Simulation summary

According to TASK, CsMg<sub>3</sub>ZnPAs<sub>2</sub> [Pmm2] has a m<sub>e</sub>* of 0.33 m₀. At the rev-vdW-DF2 level, GaB3N4 [Imm2] shows a m<sub>e</sub>* of 0.58 m₀. At the r2SCAN level, potassium indium bromide (K<sub>3</sub>In<sub>2</sub>Br<sub>5</sub>) [I4/mmm] (-1.2% biaxial strain in the (100) plane) shows a m<sub>e</sub>* of 0.36 m₀. At the rVV10 level, C<sub>16</sub>H<sub>4</sub>Cl<sub>4</sub>N<sub>4</sub> [P-1] (at 0.5 GPa) shows a m<sub>e</sub>* of 2.80 m₀. According to HSE06, cesium calcium zinc sulfide (Cs<sub>2</sub>CaZn<sub>2</sub>S<sub>4</sub>) [C2/m] (+2% uniaxial strain along [010], other dimensions held) has a m<sub>e</sub>* of 0.29 m₀. At the HSE06 level, lead cadmium fluoride (PbCdF<sub>4</sub>) [P4/mmm] (at 5 GPa) shows a m<sub>e</sub>* of 0.47 m₀. At the r2SCAN level, ordered LiMg<sub>0.5</sub>Cd<sub>0.5</sub>P [P-4m2] shows a m<sub>e</sub>* of 0.32 m₀. According to HSE06, alpha-cristobalite GeO2 [P41212] (+3.6% shear strain between [100] and [001]) has a m<sub>e</sub>* of 0.45 m₀. According to PBEsol, ordered K<sub>0.5</sub>Rb<sub>2.5</sub>AgBr<sub>2</sub> [C2/m] has a m<sub>e</sub>* of 0.67 m₀. According to r2SCAN, aluminum tin oxide (Al<sub>2</sub>Sn<sub>2</sub>O<sub>7</sub>) [C2/c] (on the lattice of Al2Ge2O7) has a m<sub>e</sub>* of 0.36 m₀. According to r²SCAN+rVV10, Ga2Al5Sb7 [R3m] has a m<sub>e</sub>* of 0.12 m₀. At the GLLB-SC level, ilmenite-type CaSnO<sub>3</sub> (+1.5% shear strain between [0001] and [1-100]) shows a m<sub>e</sub>* of 0.45 m₀.